Calculated properties

Ba2HfO4 in I4/mmm, (001) surface, 13.6 Å film by DFT (PBE) -> electron affinity 0.94 eV